Simulation summary

We ran DFT (r2SCAN) on (0001) cleavage with H occupying interstitial sites on the fracture plane in silicon carbide (SiC) (space group P63mc) (4H polytype, 6.1 H per nm² or 1 per 2 primitive cells of the plane, neutral cell, cut between atomic planes 1.89 Å apart, with Si outermost on one side and C on the other) (remark: not checked against measurements) and found that its peak tensile stress in unrelaxed cleavage is 26.5 GPa and its relative shift of the maximum traction from the pure-crystal value is -53.8 %.